First-principles data

crystal & space group & method & remark & result \\
\hline
C7H15N3O6 & P1 & r²SCAN+rVV10 & - & distance between the nearest hydrogen and oxygen atoms 0.97 angstrom; distance between the nearest hydrogen and nitrogen atoms 1.02 angstrom; distance between the nearest carbon and hydrogen atoms 1.09 angstrom; distance between the nearest carbon and oxygen atoms 1.24 angstrom \\
Sc4O3N & No. 221 & r2SCAN meta-GGA & - & E_f -2.9 eV per atom \\
IrSb3S6 & No. 11 & r²SCAN+rVV10 & - & VB1–VB2 splitting 0.27 eV \\
Tl2YAcSe4 & No. 10 & r²SCAN+rVV10 & - & electron effective mass for density of states calculations 1.3 m₀; effective conduction band density of states (300 K) 3.6e+19 per cm³; energy offset of the second conduction band from the first 0.06 eV; hole mass 0.32 m₀; mh* (DOS) 0.33 m₀; valence band effective density of states Nv at 300 K 4.8e+18 per cm³ \\
Sc4MnPt5 & No. 123 & r2SCAN meta-GGA & - & color coordinate L* 78; CIELAB a* 0.00; CIELAB b* 29; colour coordinate C* (CIELAB) 29 \\
Sr5YSe6 & No. 12 & r²SCAN+rVV10 & - & shear modulus of elasticity 34.2 GPa; modulus of elasticity 84.2 GPa; Poisson's ratio ν 0.23; density 4.80 g/cm³; bulk modulus of elasticity 52.4 GPa; elastic anisotropy index Aᵁ 0.91 \\
CrSiTe4 & No. 12 & r²SCAN+rVV10 & - & Fermi-level density of states g(EF) in the presence of SOC 0.29 per eV per atom \\
Fr2CuF6 & No. 139 & r2SCAN meta-GGA & - & separation of the two highest valence bands in the VBM spin channel 0.74 eV; energy distance to the opposite-spin VBM 0.65 eV \\
CaY2PdO6 & No. 14 & r2SCAN meta-GGA & - & atomic volume 13 A^3/atom \\
SrSe3 & No. 4 & r²SCAN+rVV10 & - & me* 0.46 m₀ \\
Hf4Ir3Zn & No. 139 & r2SCAN meta-GGA & - & ωp 3.72 eV; rms electron group velocity at EF 4.66 ×10⁵ m/s; figure of merit ρ0λ 17.5 ×10⁻¹⁶ Ω m²; lowest plasma frequency ωp 3.53 eV; largest principal value of ωp 4.07 eV; ρ0λ along the best axis 14.1 ×10⁻¹⁶ Ω m² \\
EuEr2S4 & No. 62 & r²SCAN shifted to the HSE06 gap & 4f levels left out & calculated onset energy in excess of the band gap Eg 0.00 eV; direct optical absorption onset E_onset at 10 μm⁻¹ 2.70 eV; direct absorption coefficient at 589 nm 7.7 per μm; ideal solar cell efficiency for a 0.5 μm thick absorber with direct absorption only 29.7 % \\
BaPtBiAs & No. 63 & r²SCAN+rVV10 & - & mean ε2 over 800–2500 nm (interband only, no Drude term) 24 \\
Mg7Au2 & No. 164 & r2SCAN meta-GGA & - & C11 98.8 GPa; C12 63.6 GPa; C13 23.0 GPa; C33 101 GPa; C44 18.8 GPa; C14 8.0 GPa \\
AgSn3Te4 & No. 13 & r²SCAN+rVV10 & - & ωp 3.22 eV; rms electron group velocity at EF 5.12 ×10⁵ m/s; figure of merit ρ0λ 26.0 ×10⁻¹⁶ Ω m²; lowest plasma frequency ωp 3.15 eV; largest principal value of ωp 3.36 eV; ρ0λ along the best axis 24.4 ×10⁻¹⁶ Ω m² \\
Rb2NaU2O7 & Cmcm & r²SCAN+U & - & O 2p PDOS per atom integrated over occupied states 4.7; normalized first moment of the occupied O 2p projected density of states about the VBM -2.96 eV \\
CoPd5 & No. 65 & r2SCAN meta-GGA & - & atomic volume 14 A^3/atom \\
GaZr4Se8 & R-3m & r²SCAN+rVV10 & - & real part of the dielectric function at 633 nm 13; dielectric loss factor ε″ at 633 nm wavelength 8.8 \\
MgGaSn4 & No. 14 & r2SCAN meta-GGA & - & Sn 5p PDOS per atom integrated over occupied states 2.5; DOS-weighted average of E − EF over occupied Sn 5p states -3.11 eV \\
TlPuHF6 & No. 1 & r2SCAN meta-GGA & - & net magnetization 0.4 Bohr magnetons per atom \\
Ba2AuP2 & No. 12 & r²SCAN+rVV10 & - & C46 1.9 GPa \\
CoMnFeO4 & No. 91 & r²SCAN+U & - & valence band effective density of states Nv at 300 K 3.4e+19 per cm³; separation of the two highest valence bands in the VBM spin channel 0.44 eV; energy distance to the opposite-spin VBM 1.44 eV \\
YRhAl2 & No. 63 & r2SCAN meta-GGA & - & color coordinate L* 78; CIELAB a* 4; CIELAB b* 6; colour coordinate C* (CIELAB) 7 \\
SrFeN3 & No. 63 & r2SCAN meta-GGA & - & separation of the two highest valence bands in the VBM spin channel 1.24 eV \\